formula & space group & theory & result \\
\hline
monoclinic cadmium vanadium oxide CdV₂O₆ & C2/m, no. 12 & DFT (r2SCAN) & theoretical minimum vertical gap between the valence and conduction bands 2.93 eV \\
orthorhombic potassium thorium sulfide K₂Th₂S₅ & Cmce, no. 64 & hybrid DFT (HSE06) & theoretical minimum vertical gap between the valence and conduction bands 2.00 eV; theoretical band gap including spin-orbit coupling 1.86 eV; theoretical minimum direct band gap with spin-orbit coupling 1.86 eV \\
orthorhombic sodium nickel indium fluoride Na₂NiInF₇ & Pnma, no. 62 & hybrid DFT (HSE06) & theoretical minimum vertical gap between the valence and conduction bands 5.39 eV \\
tetragonal francium copper bromide FrCuBr₂ & P4₂/m, no. 84 & hybrid DFT (HSE06) & theoretical minimum vertical gap between the valence and conduction bands 3.31 eV; theoretical band gap including spin-orbit coupling 3.28 eV; theoretical minimum direct band gap with spin-orbit coupling 3.28 eV \\
SrFeHf2N4 & Cmcm & hybrid DFT (HSE06) & theoretical minimum vertical gap between the valence and conduction bands 0.50 eV \\
tetragonal rubidium protactinium fluoride Rb₂PaF₆ & P4₂/mnm, no. 136 & hybrid DFT (HSE06) & theoretical minimum vertical gap between the valence and conduction bands 2.93 eV \\
orthorhombic LaWO₄Cl & Pnma, no. 62 & hybrid DFT (HSE06) & theoretical minimum vertical gap between the valence and conduction bands 4.73 eV; theoretical band gap including spin-orbit coupling 4.70 eV; theoretical minimum direct band gap with spin-orbit coupling 4.70 eV \\
triclinic thallium silver fluoride Tl₂Ag₅F₁₂ & P1̄, no. 2 & hybrid DFT (HSE06) & theoretical minimum vertical gap between the valence and conduction bands 1.83 eV; theoretical band gap including spin-orbit coupling 1.76 eV \\